Simulation summary

Ge2Pr3Si2 (Immm), (001) face / DFT-r2SCAN / work function 2.45 eV
Ca3O7Ru2 (Cmc21), (100) face / DFT-r2SCAN / work function 2.58 eV